We ran PBEsol on Ag₂CdGeTe₂Se₂ (space group C2) (remark: without LO-TO splitting) and found that its maximum zone-center phonon frequency (no LO-TO splitting) is 248 cm⁻¹.
When K4PdPtS4 (space group Cm) is calculated with PBEsol, the volume is 24 Å³/atom.
When LaScCu2 (space group Fm-3m) is calculated with TPSS, the heat of formation is -0.1 eV atom⁻¹.
When Rh5CuAl4 (space group P4/mmm) is calculated with PET-OMat-S (machine-learned potential), the second-order elastic constant C44 is 106.6 GPa, the ν_VRH is 0.282, the polycrystalline P-wave velocity is 6.100 km/s, the aggregate shear-wave velocity VS is 3.362 km/s and the Debye temperature from elastic wave velocities is 469.3 K.
When intermetallic TaNi₂Cu (space group I4̄m2) is calculated with r²SCAN, the ρλ along the c-axis is 32.54 10⁻¹⁶ Ω m².
When Mg₂Sc₂N₂SO (space group I4/mmm) is calculated with MACE-MPA-0 (machine-learned potential), the arithmetic mean of the Voigt and Reuss shear moduli is 112.2 GPa, the Young's modulus E in the Hill approximation is 273.7 GPa, the highest Gamma-point phonon wavenumber of the calculated cell is 518.6 cm⁻¹, the ν_VRH is 0.220, the polycrystalline P-wave velocity is 9.262 km/s and the aggregate shear-wave velocity VS is 5.549 km/s.
We ran r2SCAN+D3(BJ) on VWS₄ (vanadium tungsten sulfide) (space group Amm2) (fixed NbWS₄ cell) and found that its magnetic moment is 0.2 μB/atom.
When Ga₄BAs₅ (space group I4̄m2) (uniaxial strain ε = -2% along [100]) is calculated with GFN1-xTB (tight binding), the strain energy is 2.777 meV atom⁻¹ and the applied uniaxial stress (σ > 0 for tension) is -2.104 GPa.
When AgInGeSe₄ (space group I4̄) (uniaxial strain ε = +0.5% along [001]) is calculated with HSE06 (remark: without LO-TO splitting), the maximum zone-center phonon frequency (no LO-TO splitting) is 281 cm⁻¹.
When intermetallic Ti₃Zn₂Ga (space group P3̄m1) is calculated with r²SCAN, the volume is 15 Å³/atom.
When intermetallic Zn₃TiRh₄ (space group P4/mmm) is calculated with PBEsol, the volume is 13 Å³/atom.
We ran N12 on Al₃As₂Bi (space group Imm2) (remark: doubtful) and found that its reciprocal of the direction-averaged inverse hole effective mass is 0.346 mₑ.
When In4PAsSb2 (space group Pmm2) is calculated with r²SCAN, the unit-cell parameter a is 4.448 Å, the lattice constant b is 4.448 Å, the lattice parameter c is 12.52 Å, the volumetric mass density is 5.422 g/cm3, the average nearest-neighbor distance is 2.698 Å and the distance from arsenic to the closest atom in its first coordination shell is 2.668 Å.
When Ba₂AlTaO₆ (barium aluminum tantalum oxide) (space group Pmmm) (fixed Pb₂AlTaO₆ cell) is calculated with HSE06, the theoretical Eg is 2.3 eV.
When TaNb3Se2 (space group P4mm) (+1.5% biaxial strain in the (001) plane) is calculated with HSE06+D3(BJ) (remark: without LO-TO splitting), the maximum zone-center phonon frequency (no LO-TO splitting) is 276 cm⁻¹.
We ran r²SCAN on BeCd₂STe₂ (space group Cm) and found that its bulk modulus is 52 GPa.
When Sn₃S₅Se (space group P3m1) (fixed V₃S₅Se cell) is calculated with rVV10+SOC, the electronic density of states near the Fermi level (within about 0.2 eV) is 0.347 states/eV per atom.
When intermetallic CaTiPd₂ (space group P4/mmm) (fixed CaTiNi₂ cell) is calculated with HSE06 (remark: doubtful), the average electron speed at the Fermi level is 4.163 10⁵ m/s.
When Ti₂Fe₃S₄ (titanium iron sulfide) (space group Cm) is calculated with PET-OMat-S (machine-learned potential), the arithmetic mean of the Voigt and Reuss shear moduli is 35.39 GPa, the Young's modulus E in the Hill approximation is 91.04 GPa, the highest Gamma-point phonon wavenumber of the calculated cell is 381.7 cm⁻¹, the E_mix (ref. Ti₅S₄ and Fe₅S₄, both I4/m) is 1.131 meV atom⁻¹, the ν_VRH is 0.286 and the polycrystalline P-wave velocity is 4.986 km/s.
We ran MACE-MPA-0 (machine-learned potential) on LuScNb₂O₈ (lutetium scandium niobium oxide) (space group Cm) and found that its volume is 15 Å³/atom.
When intermetallic Ti₃Ru (space group Cmcm) is calculated with HSE06, the electronic density of states near the Fermi level (within about 0.2 eV) is 0.558 states/eV per atom.
We ran r2SCAN+D3(BJ) on Zn4SeS3Br4 (space group P1) and found that its theoretical minimum direct band gap is 2.572 eV.
When CaCo₂P₂ (calcium cobalt phosphide) (space group I4/mmm) is calculated with PBEsol (remark: without LO-TO splitting), the maximum zone-center phonon frequency (no LO-TO splitting) is 375 cm⁻¹.
We ran PBEsol on Pd5Mn (space group Cmmm) and found that its electronic density of states near the Fermi level (within about 0.2 eV) is 1.159 states/eV per atom, its spin polarization around the Fermi energy is 15.07 %, its arithmetic mean of the Voigt and Reuss shear moduli is 66.41 GPa, its Young's modulus E in the Hill approximation is 178.2 GPa, its largest on-site spin moment is 3.908 μB and its ν_VRH is 0.342.